W2RuAl3 (P63/mmc) / MACE-MPA-0 (machine-learned potential) / elastic stiffness c44 89.07 GPa / polycrystalline Poisson's ratio ν (Hill average) 0.334 / polycrystalline longitudinal elastic wave velocity v_l 5.714 km s⁻¹ / speed of sound (shear waves, polycrystal) 2.854 km s⁻¹ / Debye temperature from elastic constants 390.6 K
CsCdP (P4/nmm) / PET-MAD-S 1.6 (machine-learned potential) / elastic stiffness c44 15.46 GPa / polycrystalline Poisson's ratio ν (Hill average) 0.218 / polycrystalline longitudinal elastic wave velocity v_l 2.970 km s⁻¹ / speed of sound (shear waves, polycrystal) 1.784 km s⁻¹ / Debye temperature from elastic constants 189.6 K
In2Ga2BAs5 (I-4m2, No. 119) / PET-OMAD-S (machine-learned potential) / elastic stiffness c44 41.73 GPa / polycrystalline Poisson's ratio ν (Hill average) 0.285 / Vickers hardness predicted by an empirical model 5.102 GPa / polycrystalline longitudinal elastic wave velocity v_l 4.516 km s⁻¹ / speed of sound (shear waves, polycrystal) 2.475 km s⁻¹ / Debye temperature from elastic constants 290.1 K
In3Al4Sb7 (R3m, No. 160) / PET-OMAD-S (machine-learned potential) / elastic stiffness c44 21.57 GPa / polycrystalline Poisson's ratio ν (Hill average) 0.273 / Vickers hardness predicted by an empirical model 3.688 GPa / polycrystalline longitudinal elastic wave velocity v_l 3.978 km s⁻¹ / speed of sound (shear waves, polycrystal) 2.224 km s⁻¹ / Debye temperature from elastic constants 233.8 K
CaInN (P4/nmm) / PET-OMAD-S (machine-learned potential) / elastic stiffness c44 55.09 GPa / polycrystalline Poisson's ratio ν (Hill average) 0.236 / polycrystalline longitudinal elastic wave velocity v_l 5.206 km s⁻¹ / speed of sound (shear waves, polycrystal) 3.062 km s⁻¹ / Debye temperature from elastic constants 385.9 K
ZrIrCuIn (F-43m, No. 216) / PBEsol / elastic stiffness c44 73.27 GPa / ħω_p (directional average) 4.168 eV / ⟨ρλ⟩ (orientational average) 11.82 10⁻¹⁶ Ω m² / polycrystalline Poisson's ratio ν (Hill average) 0.388 / polycrystalline longitudinal elastic wave velocity v_l 4.417 km s⁻¹ / speed of sound (shear waves, polycrystal) 1.893 km s⁻¹
Li2BaCaSb2 (P-3m1, No. 164) / PET-OMat-S (machine-learned potential) / elastic stiffness c44 26.00 GPa / polycrystalline Poisson's ratio ν (Hill average) 0.188 / polycrystalline longitudinal elastic wave velocity v_l 3.968 km s⁻¹ / speed of sound (shear waves, polycrystal) 2.459 km s⁻¹ / Debye temperature from elastic constants 265.2 K
Y4AgIn (P4/mmm) / MACE-MPA-0 (machine-learned potential) / elastic stiffness c44 34.26 GPa / polycrystalline Poisson's ratio ν (Hill average) 0.290 / polycrystalline longitudinal elastic wave velocity v_l 3.818 km s⁻¹ / speed of sound (shear waves, polycrystal) 2.076 km s⁻¹ / Debye temperature from elastic constants 226.2 K
SrRu2GeP (I4mm, No. 107) / PET-OMat-S (machine-learned potential) / elastic stiffness c44 55.36 GPa / polycrystalline Poisson's ratio ν (Hill average) 0.186 / polycrystalline longitudinal elastic wave velocity v_l 4.687 km s⁻¹ / speed of sound (shear waves, polycrystal) 2.910 km s⁻¹ / Debye temperature from elastic constants 359.3 K
Hf2CN4 (P-3m1, No. 164) / PET-MAD-S 1.6 (machine-learned potential) / elastic stiffness c44 23.18 GPa / polycrystalline Poisson's ratio ν (Hill average) 0.396 / polycrystalline longitudinal elastic wave velocity v_l 5.283 km s⁻¹ / speed of sound (shear waves, polycrystal) 2.195 km s⁻¹ / Debye temperature from elastic constants 320.5 K
Zn3TeN4 (I-42m, No. 121) / PET-OMat-S (machine-learned potential) / elastic stiffness c44 98.69 GPa / polycrystalline Poisson's ratio ν (Hill average) 0.275 / polycrystalline longitudinal elastic wave velocity v_l 6.030 km s⁻¹ / speed of sound (shear waves, polycrystal) 3.362 km s⁻¹ / Debye temperature from elastic constants 474.2 K
Ti3Mo3N4 (P4mm, No. 99) / PET-OMat-S (machine-learned potential) / elastic stiffness c44 65.21 GPa / polycrystalline Poisson's ratio ν (Hill average) 0.324 / polycrystalline longitudinal elastic wave velocity v_l 7.372 km s⁻¹ / speed of sound (shear waves, polycrystal) 3.765 km s⁻¹ / Debye temperature from elastic constants 562.7 K
Ta2Mo3N5 (P-6m2, No. 187) / PET-OMat-S (machine-learned potential) / elastic stiffness c44 144.3 GPa / polycrystalline Poisson's ratio ν (Hill average) 0.290 / polycrystalline longitudinal elastic wave velocity v_l 7.135 km s⁻¹ / speed of sound (shear waves, polycrystal) 3.879 km s⁻¹ / Debye temperature from elastic constants 588.6 K
MgLaAu2Zn2 (P-3m1, No. 164) / SevenNet-0 (machine-learned potential) / elastic stiffness c44 9.71 GPa / polycrystalline Poisson's ratio ν (Hill average) 0.402
SrMg2As2O8 (R-3, No. 148) / MACE-MPA-0 (machine-learned potential) / elastic stiffness c44 36.75 GPa / polycrystalline Poisson's ratio ν (Hill average) 0.221 / polycrystalline longitudinal elastic wave velocity v_l 5.254 km s⁻¹ / speed of sound (shear waves, polycrystal) 3.143 km s⁻¹ / Debye temperature from elastic constants 444.6 K
SrCrF6 (P312, No. 149) / PET-OMat-S (machine-learned potential) / elastic stiffness c44 30.21 GPa / polycrystalline Poisson's ratio ν (Hill average) 0.308 / polycrystalline longitudinal elastic wave velocity v_l 3.945 km s⁻¹ / speed of sound (shear waves, polycrystal) 2.077 km s⁻¹ / Debye temperature from elastic constants 272.3 K
ScZrGa (I4mm, No. 107) / PET-OMat-S (machine-learned potential) / elastic stiffness c44 72.60 GPa / polycrystalline Poisson's ratio ν (Hill average) 0.316 / polycrystalline longitudinal elastic wave velocity v_l 4.735 km s⁻¹ / speed of sound (shear waves, polycrystal) 2.458 km s⁻¹ / Debye temperature from elastic constants 298.1 K
MgIrAgAl (F-43m, No. 216) / rev-vdW-DF2 / elastic stiffness c44 76.15 GPa / polycrystalline Poisson's ratio ν (Hill average) 0.354 / polycrystalline longitudinal elastic wave velocity v_l 4.531 km s⁻¹ / speed of sound (shear waves, polycrystal) 2.154 km s⁻¹ / Debye temperature from elastic constants 290.7 K
Pb2SnS3 (P-3m1, No. 164) / PET-OMAD-S (machine-learned potential) / elastic stiffness c44 46.38 GPa / polycrystalline Poisson's ratio ν (Hill average) 0.293 / polycrystalline longitudinal elastic wave velocity v_l 3.527 km s⁻¹ / speed of sound (shear waves, polycrystal) 1.908 km s⁻¹ / Debye temperature from elastic constants 216.8 K
YAu3B2 (P6/mmm, No. 191) / PET-OMat-S (machine-learned potential) / elastic stiffness c44 55.29 GPa / polycrystalline Poisson's ratio ν (Hill average) 0.344 / polycrystalline longitudinal elastic wave velocity v_l 4.221 km s⁻¹ / speed of sound (shear waves, polycrystal) 2.058 km s⁻¹ / Debye temperature from elastic constants 275.2 K
Fe2Se3 (R-3c, No. 167) / PET-OMat-S (machine-learned potential) / elastic stiffness c44 87.99 GPa / polycrystalline Poisson's ratio ν (Hill average) 0.225 / polycrystalline longitudinal elastic wave velocity v_l 5.120 km s⁻¹ / speed of sound (shear waves, polycrystal) 3.050 km s⁻¹ / Debye temperature from elastic constants 396.7 K
Zr4TiCu (P4/mmm, No. 123) / PET-OMat-S (machine-learned potential) / elastic stiffness c44 51.92 GPa / polycrystalline Poisson's ratio ν (Hill average) 0.330 / polycrystalline longitudinal elastic wave velocity v_l 4.682 km s⁻¹ / speed of sound (shear waves, polycrystal) 2.357 km s⁻¹ / Debye temperature from elastic constants 288.6 K
TaPt2Ag (I4/mmm) / PET-OMat-S (machine-learned potential) / elastic stiffness c44 99.94 GPa / polycrystalline Poisson's ratio ν (Hill average) 0.341 / polycrystalline longitudinal elastic wave velocity v_l 4.279 km s⁻¹ / speed of sound (shear waves, polycrystal) 2.102 km s⁻¹ / Debye temperature from elastic constants 277.6 K
Hg4Be3Se2Te5 (R3m, No. 160) / PET-OMat-S (machine-learned potential) / elastic stiffness c44 18.32 GPa / polycrystalline Poisson's ratio ν (Hill average) 0.331 / polycrystalline longitudinal elastic wave velocity v_l 3.036 km s⁻¹ / speed of sound (shear waves, polycrystal) 1.527 km s⁻¹ / Debye temperature from elastic constants 166.3 K
NiCu3In2 (P-3m1) / MACE-MPA-0 (machine-learned potential) / elastic stiffness c44 18.64 GPa / polycrystalline Poisson's ratio ν (Hill average) 0.417 / polycrystalline longitudinal elastic wave velocity v_l 3.972 km s⁻¹ / speed of sound (shear waves, polycrystal) 1.499 km s⁻¹ / Debye temperature from elastic constants 206.2 K
Pb3ZnSTe3 (R3m, No. 160) / PBEsol / elastic stiffness c44 -0.12 GPa
ZrIr2Cu (P4/mmm) / PET-OMat-S (machine-learned potential) / elastic stiffness c44 112.1 GPa / polycrystalline Poisson's ratio ν (Hill average) 0.301 / polycrystalline longitudinal elastic wave velocity v_l 4.825 km s⁻¹ / speed of sound (shear waves, polycrystal) 2.574 km s⁻¹ / Debye temperature from elastic constants 344.9 K
CdPbPAs (R3m, No. 160) / PET-OMAD-S (machine-learned potential) / elastic stiffness c44 9.43 GPa / polycrystalline Poisson's ratio ν (Hill average) 0.347 / polycrystalline longitudinal elastic wave velocity v_l 3.288 km s⁻¹ / speed of sound (shear waves, polycrystal) 1.591 km s⁻¹ / Debye temperature from elastic constants 175.6 K
MgYAu2Hg2 (P-3m1, No. 164) / PET-OMAD-S (machine-learned potential) / elastic stiffness c44 16.84 GPa / polycrystalline Poisson's ratio ν (Hill average) 0.382 / polycrystalline longitudinal elastic wave velocity v_l 3.058 km s⁻¹ / speed of sound (shear waves, polycrystal) 1.339 km s⁻¹ / Debye temperature from elastic constants 164.1 K
AgCuAl3 (I4mm, No. 107) / MACE-MPA-0 (machine-learned potential) / elastic stiffness c44 6.45 GPa / polycrystalline Poisson's ratio ν (Hill average) 0.415
HgGa4P4Se (R3m) / PET-MAD-S 1.6 (machine-learned potential) / elastic stiffness c44 34.14 GPa / polycrystalline Poisson's ratio ν (Hill average) 0.263 / polycrystalline longitudinal elastic wave velocity v_l 4.898 km s⁻¹ / speed of sound (shear waves, polycrystal) 2.779 km s⁻¹ / Debye temperature from elastic constants 330.0 K
BaZnAl3 (I-4m2, No. 119) / PET-MAD-S 1.6 (machine-learned potential) / elastic stiffness c44 38.46 GPa / polycrystalline Poisson's ratio ν (Hill average) 0.230 / polycrystalline longitudinal elastic wave velocity v_l 4.831 km s⁻¹ / speed of sound (shear waves, polycrystal) 2.860 km s⁻¹ / Debye temperature from elastic constants 331.1 K